Computed values

monoclinic Ca₂O₂Br₃ [C2/m, #12] | DFT (r2SCAN) | mean distance from Br to its 3 nearest neighbours 2.955 Å
monoclinic Sn₄AsBr₅ [C2/m, #12] | hybrid DFT (HSE06) | mean distance from Br to its 3 nearest neighbours 3.015 Å